Simulation summary

formula  symmetry  system  method  remark  result
Ca2FeIr4Ge3  No. 115  neutral Ca interstitial, 30-atom cell, chemical potentials of the pure elements  MACE-MPA-0 (machine-learned potential)  not the ground state  defect formation enthalpy ΔH_f 2.41 eV
Cd3ZnS3Se  No. 8  -  Stillinger-Weber (force field)  -  Voigt–Reuss–Hill shear modulus 38.63 GPa; E_Hill 96.71 GPa; Poisson's ratio ν_H in the Hill approximation 0.252; polycrystalline longitudinal sound velocity 4.851 km s⁻¹; isotropic aggregate V_S 2.794 km s⁻¹; Debye temperature Θ_D from the average sound velocity 319.2 K
In5P4As  C2/m  neutral In vacancy (site 1 of 3), 30-atom cell, from the pure elements  mBEEF  doubtful: it includes the strain energy of another functional's geometry  defect formation enthalpy ΔH_f 2.05 eV
InAlAs2  No. 38  As-site S (next to 1 As), 1 of 18 replaced  DFT (PBEsol)  -  lattice parameter a 15.79 Å; unit cell dimension b 5.334 Å; cell parameter along the c axis 5.824 Å; mean nearest-neighbor distance d_NN of the dopant site 2.437 Å; change in average atomic volume -0.359 %
ZrPtSi  No. 157  Si-site Sn (next to 3 Pt and 6 Zr), 1 of 9 replaced  DFT (PBEsol)  -  substitution energy 1.64 eV
YbFe4Ge2 (100)  No. 136  film thickness 10.6 Å  DFT (PBEsol)  doubtful  near-E_F spin polarization -34.79 %
Ga2Al3N5  C2/m  -  PET-OMat-S (machine-learned potential)  -  incompressibility 232 GPa
RuNi5 (010)  No. 59  film thickness 11.2 Å  r2SCAN+rVV10  -  specific surface energy 2.76 J/m2